Q: What does DD-PBE0 on HSE06 geometries give for the C interstitial in zinc-blende GaAs in F-43m, no. 216 (charge 0, spin 1, about Cs symmetry, nucleus: As with 1 C at 1.84 Å and 2 Ga at 2.41 Å, 1.84 Å from the atom with the most spin)?
A: The eQV_zz/h at the ⁷⁵As nucleus is 76.4 MHz and the spin density integrated over the atom's Voronoi cell is 0.607 electrons.

Q: What does PBEsol on HSE06 geometries give for an As substitutional on Ga in wurtzite GaN (charge +1, spin 1/2, about C3v symmetry, nucleus: As with 4 N at 1.91 to 2.16 Å, part of the defect, 2.16 Å from the atom with the most spin) (remark: this charge is never the stable one)?
A: The eQV_zz/h at the ⁷⁵As nucleus is -15.7 MHz and the spin density integrated over the atom's Voronoi cell is 0.186 electrons.